## monoclinic HfO2 (P21/c), Ba on Hf's site next to Sn on Hf's site, charge -1, spin 1/2, about C1 symmetry, nucleus: O with 3 Hf at 2.05 to 2.11 Å, 2.61 Å from the atom with the most spin
HSE06 results
¹⁷O A_iso: -7.96 MHz
axial component of the ¹⁷O hyperfine tensor, (A∥ − A_iso)/2: -4.65 MHz
e²qQ/h for ¹⁷O: -0.73 MHz
EFG asymmetry parameter η: 0.55
local spin population from Voronoi analysis: 0.026 electrons
Ns↑ − Ns↓ in the atom's PAW sphere: 0.001 electrons

## H grain-boundary diffusion in fcc Au along the Σ5 (310)[001] symmetric tilt boundary
PBEsol results
remark: the same calculation in r2SCAN missed its lab check
E_seg relative to the most stable bulk Au site (negative = bound): -0.38 eV

## Al(Me-amd)(CH3)2 on the Al-terminated NiAl(100) surface, Me-amd: N,N'-dimethylacetamidinate
detailed balance with unit sticking on optB88-vdW//rev-vdW-DF2 results
remark: the same calculation in rev-vdW-DF2 missed its lab check on binding energies; some starts fell apart, so it may be short-lived
base-10 logarithm of the desorption rate constant in s⁻¹ at 200 °C: -11.3
base-10 logarithm of the desorption rate constant in s⁻¹ at 300 °C: -5.5
base-10 logarithm of the desorption rate constant in s⁻¹ at 400 °C: -1.5

## rutile GeO2 (P42/mnm), N on O's site next to Si on Ge's site, charge 0, spin 1/2, about C2v symmetry, nucleus: N with 1 Si at 1.89 Å and 2 Ge at 1.93 Å, part of the defect and with the most spin
r²SCAN on HSE06 geometries results
remark: in a test radical the isotropic part was over 25% off the all-electron value
isotropic hyperfine parameter A_iso of ¹⁴N: 60.2 MHz
nitrogen-14 anisotropic hyperfine parameter (A∥ − a)/2: 41.9 MHz

## wurtzite GaN (P63mc), Fe on Ga's site next to interstitial Be, charge +2, spin 5/2, about Cs symmetry, nucleus: N with 3 Ga at 1.94 to 1.96 Å and 1 Fe at 1.96 Å, 1.96 Å from the atom with the most spin
r²SCAN on HSE06 geometries results
¹⁴N nuclear quadrupole coupling constant: -0.54 MHz
local spin population from Voronoi analysis: 0.202 electrons

## a-In–Ga–Zn–O with cation ratio In:Ga:Zn = 4:1:1, Ga atom (bonded to 4 O; 3.73 Å from the defect) at an O vacancy holding one H (charge +1; as H on metal; the missing O was bonded to 2 In and 1 Ga; nearest metals Ga at 1.7 Å, In at 2.4 Å, In at 2.6 Å, In at 3.3 Å and In at 3.6 Å)
LAK on r²SCAN geometries results
remark: such values missed their lab check; a learned potential made the glass
⁷¹Ga C_Q: 10.9 MHz

## (101) surface of α-cristobalite SiO2 with 4.9 Q³ silanols per nm², reaction O-AlH2(NMe3)* + H2O → O-AlH(OH)(NMe3)* + H2 (co-reactant's ligand exchange; following O-H* + AlH3(NMe3) → O-AlH2(NMe3)* + H2; the grafted Al is bonded to one O of the surface), slab area 1.63 nm² per cell
r²SCAN+rVV10 results
lower bound on the magnitude of the TS imaginary frequency: 546 cm⁻¹

## amorphous In-Ga oxide (In:Ga = 1:5), O atom (bonded to 1 In and 2 Ga at 1.84 to 2.12 Å), defect-free, quenched sample 4
r2SCAN results
remark: such values missed their lab check; a learned potential made the glass
electric quadrupole coupling constant C_Q of the O-17 nucleus: 5.41 MHz
EFG asymmetry parameter η: 0.18

## adsorbate-free Ta(110), reaction SiH3(NiPr2) → SiH3* + NiPr2* (dissociative adsorption), periodic surface cell, 1.23 nm²
rev-vdW-DF2//r²SCAN+rVV10 results
remark: r2SCAN+rVV10 missed its lab check on barriers; a barrierless path may exist; a lower path may exist
Ea from the adsorbed state: 0.20 eV
ETS relative to separated reactants: -2.23 eV

## CH3OH* → CH3O* + H* on EtCp-precovered Ir(211) (1.6 EtCp/nm²), cell cross-section 1.82 nm^2
harmonic transition-state theory on RPBE//rev-vdW-DF2 results
log10 kf(200 °C) in s⁻¹: 10.0
log10 kf(300 °C) in s⁻¹: 10.5
log10 kf(400 °C) in s⁻¹: 10.9
log10 of the reverse rate constant in s⁻¹ at 300 °C, per site at unit coverages: 3.7

## Hf(NH2)CpCl adsorbed on Hf/N-terminated HfN(100)
rev-vdW-DF2 results
d(Hf–Cl) in the adsorbate: 2.54 angstrom
d(Hf–N) in the adsorbate: 2.23 angstrom

## the gas-phase protolysis Sn(CH3)(OH)3 + H2O → Sn(OH)4 + CH4
PBE0-D3(BJ)//ωB97X-D3(BJ) results
ΔHr(T = 298 K): -22.6 kJ mol⁻¹

## hexagonal lanthanum oxide, nitrogen–vacancy defect pair (N_O–V_La), charge +2, at a 4-fold site of O, C1 symmetry, local vibrational mode: the 2nd highest of 3, mainly a stretch of O-N
r2SCAN results
proportion of the vibrational mode's kinetic energy localised on the nitrogen of the defect: 0.63
fraction of the mode's kinetic energy on one O atom 1.27 Å from the defect N atom: 0.32
fraction of the mode's kinetic energy on one O atom 1.25 Å from the defect N atom: 0.05
tilt of the defect N atom's oscillation direction away from the c-axis: 35 °

## 0.5 ML O(3-fold hollow)/Mo(110)-(2×1), reacted ClF3 (split into Cl (on Mo) and 3 × F (on Mo)), adsorbate coverage of 0.89 per nm²
r²SCAN on r²SCAN+rVV10 geometries results
remark: other products may be lower
work function Φ of the adsorbate/substrate system: 5.53 eV

## clean α-Al2O3(0001), surface O atom (bonded to 2 Al, and to Si of the adsorbate; 0.3 Å above the adsorbate-free surface's top heavy atom) beside intact adsorbed SiH2(NMe2)2, adsorbate coverage of 0.73 per nm²
HSE06 ΔSCF on r²SCAN+rVV10 geometries results
remark: its lab check passed, but had no case like this; partly dissociated, with a bond stretched by over 18%; a bond of the surface opens
binding energy Eb of the oxygen 1s level with respect to the vacuum level of the surface without adsorbates (calibrated to one measured line): 536.69 eV
XPS chemical shift of O 1s from the substrate component: 1.45 eV

## zinc-blende InP (F-43m), Zr migration by the interstitial mechanism, path: the lowest for long-range travel, charge +4
HSE06 results
remark: the same calculation in r2SCAN missed its lab check
lowest principal component of the activation elastic dipole tensor, transition state minus the orientation average of the ground state (positive if the crystal expands): -4.5 eV
intermediate principal value of the saddle-point elastic dipole tensor relative to the orientation-averaged ground state (positive = expansive): 3.6 eV
ΔP_max, largest principal elastic dipole of the transition state after subtracting the orientation-averaged ground-state dipole (positive for dilatation of the crystal): 3.6 eV

## fluorinated ZnO(10-10) (wurtzite) with F at 11.9 per nm², Xe atom (in FXe; bonded to F, and to O of the surface) of reacted XeF2 (split into FXe (on O) and F (on Zn)), adsorbate coverage of 0.75 per nm²
r²SCAN ΔSCF on r²SCAN+rVV10 geometries results
remark: its lab check passed, but had no case like this; the surface is metastable, as it has a lower form; other products may be lower; less sure, as electrons probably drifted into a level that the hole pulls down
binding energy Eb of the xenon 3d5/2 level with respect to the vacuum level of the surface without adsorbates (calibrated to one measured line): 678.10 eV

## AlN(10-10) with 1 ML of NH2 on Al and 1 ML of H on N (1 ML = one per top-layer atom of that element), surface N atom (bonded to 2 H and Al, and to Al of the adsorbate; donating 2 H bonds to N; level with the adsorbate-free surface's top heavy atom) beside the adsorbed product of the step N-AlEt2* + N2H4 → N-AlEt(NHNH2)* + C2H6 (earlier: AlEt3 monomer binds at N-H and loses Et as C2H6), adsorbate coverage of 1.08 per nm²
PBEsol ΔSCF on r²SCAN+rVV10 geometries results
remark: its lab check passed, but had no case like this; the product may have lower forms
binding energy Eb of the nitrogen 1s level with respect to the vacuum level of the surface without adsorbates (calibrated to one measured line): 402.61 eV
XPS chemical shift of N 1s from the substrate component: 1.67 eV

## (100) silicon with a 2×1 dimer reconstruction and every dimer atom singly H-terminated, etch step Br2(g) → Br (on a further Si) + Br (on a further Si), with the surface's Si-Si parted, and Si-H formed (the first reaction of Br2 near the Si-Si back bond of (*Si)SiBr3; once the site has reacted with 2 HBr), supercell cross-section 1.18 nm²
HSE06-D3(BJ)//r²SCAN+rVV10 results
remark: r2SCAN+rVV10 missed its lab check on barriers; another bond may react more easily; its electronic state is in doubt
Ea (from the adsorbed state): 1.23 eV
TS energy relative to isolated reactants: 0.78 eV
ΔE‡_rev: 1.60 eV
effective barrier (largest energy rise from an earlier to a later state along the pathway): 1.23 eV

## reaction Ru(Me-amd)2(CO)2(g) + HCHO(g) → Ru(s) + 2 C2H2(g) + 4 HCN(g) + 3 CO(g) + 6 H2(g), Me-amd: N,N'-dimethylacetamidinate
CCSD(T) with measured sublimation enthalpies results
change in enthalpy on reaction, ΔH, at 298 K: 10.61 eV

## zinc-blende SiGe (F-43m), P on Si's site next to a vacancy of Si, an ordered alloy, net spin 1 μB at charge 0 and 2 μB at charge -1
DD-r²SCAN results
remark: the spin is unsure; the same atoms are lower as another defect
offset ΔQ of the potential energy curve minima for charge states 0 and -1: 2.52 amu^½ Å
maximum displacement of any atom between the q = 0 and q = -1 geometries: 0.25 angstrom

## (0001) surface of β-Si3N4 with 6.0 NH2 nm⁻² and 6.0 NH nm⁻², etch step (*N)SiF3 + HF(g) + H2O(g) → *NH + H2O(g) + SiF4(g) (HF breaking the last Si-N back bond, with H2O as the proton's relay; once the site has reacted with 2 HF; the site also has a dative bond), 1.50 nm^2 surface supercell
HSE06-D3(BJ)//r²SCAN+rVV10 results
remark: not checked against measurements; a proton is already shared or passed in the adsorbed state; the reference surface relaxed to a lower form
coadsorption energy of the two molecules before reaction (negative = bound): -1.35 eV

## V_Si near the interface of SiO2 on strain-relaxed Si0.5Ge0.5(001), 8.9 Å into Si0.5Ge0.5 from interface 2, site bonded to 2 Ge + 2 Si, EF at the Si0.5Ge0.5 VBM, against Si
r2SCAN results
remark: one site in one model; not checked against measurements
defect formation energy in charge state +1: 3.81 eV
defect formation energy in charge state 0: 3.60 eV
defect formation energy in charge state -2: 4.04 eV
defect formation energy in charge state -4: 5.67 eV

## Ni substituting for Cu at the Σ5 (310)[001] symmetric tilt grain boundary in θ-CuAl2, one solute atom per 0.91 nm²
RPBE results
remark: not checked against measurements
energy of the solute at its most stable segregation site minus that on a substitutional site in bulk CuAl2: -0.05 eV

## O vacancy near the amorphous HfO2/amorphous SiO2 interface (model 2), 1.2 Å into the amorphous SiO2 from interface 1, total charge 0, reaction: Si-Si + HF → Si-F + H-Si
r²SCAN+rVV10 + transition-state theory with a kT/h prefactor results
remark: one path at one site in one model; an end point may not be fully relaxed; may include a change elsewhere in the stack; the products have a lower arrangement; not checked against measurements
zero-point-corrected log10 of the reverse reaction rate in s⁻¹ at 125 °C: -11.0
zero-point-corrected log10 of the reverse reaction rate in s⁻¹ at 400 °C: -1.0

## Zn4SeS3 (P-43m), boron at the sulfur position, ordered alloy
DD-RSH-CAM results
remark: this charge state isn't settled
B–S nearest-neighbour bond length for charge +5: 1.81 angstrom
magnitude of the B displacement from its lattice site for defect charge +5: 2.85 angstrom
B–S nearest-neighbour bond length for charge +3: 1.83 angstrom
magnitude of the B displacement from its lattice site for defect charge +3: 2.37 angstrom
B–Zn nearest-neighbour bond length for charge 0: 2.18 angstrom
magnitude of the B displacement from its lattice site for defect charge 0: 0.09 angstrom

## polar orthorhombic Pca21 phase of ZrO2 with selenium on 3.12% of the anion sites, homogeneous switching, Pca2_1 → Pbcm → Pca2_1 with O crossing the cation planes, stress-free Zr32O62Se2 cell
r2SCAN results
remark: the same calculation in r2SCAN+rVV10 missed its lab check; real films switch at far lower fields
forward-switching intrinsic Ec, from the steepest gradient of the energy–polarization path: 10.3 MV/cm
intrinsic coercive field for backward switching, from the steepest slope of the energy path: 10.3 MV/cm

## RhCl3 adsorbed on Si-terminated MnP-type RhSi(011) (axes b < a < c) precovered with 7.6 CH3 per nm², 1.58 nm² cell
r²SCAN+rVV10//rev-vdW-DF2 results
remark: the same calculation in rev-vdW-DF2 missed its lab check on clean surfaces; the layer rearranges into a higher form than its reference, and a lower one may exist; an adsorbed state may be short-lived; it may split as it lands; the search may have missed a lower arrangement of the layer
coverage-induced change in adsorption energy from the clean surface (positive if weaker): 2.29 eV

## I atom transfer from adsorbed SiH2I2 to the Si-terminated Mo5Si3(110) surface, leaving SiH2I*
optB88-vdW//rev-vdW-DF2 results
remark: the same calculation in rev-vdW-DF2 missed its lab check; the barrier may be too low, as DFT didn't follow the whole path; it probably has a faster way to split
Ea from the adsorbed reactant: 0.46 eV
Ea,app (from the gas-phase reactant): -1.53 eV

## Pt(111), with a quarter layer of O in fcc hollows (2×2), etch step *Pt + *OH + HCl(g) → *Pt-Cl + H2O(g) (HCl turning OH into H2O; once the site has reacted with 1 HCl), 1.07 nm² cell
RPBE//r²SCAN+rVV10 results
remark: not checked against measurements; its electronic state is in doubt
binding energy of the reactant on the surface before reaction (negative if bound): 0.17 eV
energy of reaction between the separated reactants and the separated products: -1.03 eV
reaction energy from the separated reactants to the separated products, at the best site found: -0.97 eV
final-state energy before desorption, relative to the separated reactants: -1.16 eV
energy to desorb the gaseous product: 0.13 eV

## calcium fluoride (Fm-3m), sodium–vacancy defect pair (Na_Ca–V_F), charge 0, atom: Ca with 7 F at 2.27 to 2.33 Å, 2.5 Å from the defect
r2SCAN results
ground-state Bader charge of Ca: 1.68 e
Bader charge difference Δq of Ca (defective minus pristine crystal): -0.01 e

## magnesium oxide, osmium at the magnesium position, net magnetization 0 μB (q = 0), 1 μB (q = -1)
HSE06 + one-dimensional multiphonon theory results
remark: from an extrapolated curve; such values missed their lab check badly, and real capture can be far faster
direct multiphonon electron capture cross-section at room temperature, charge state 0: 5.9e-21 cm²
direct multiphonon electron capture cross-section at 150 K, charge state 0: 4.8e-24 cm²
direct multiphonon electron capture cross-section at 450 K, charge state 0: 2.9e-19 cm²
Cn (300 K, direct multiphonon capture, defect charge q = 0 before capture): 1.2e-13 cm³/s
Eσ for electron capture near 300 K, initial charge state q = 0: 0.27 eV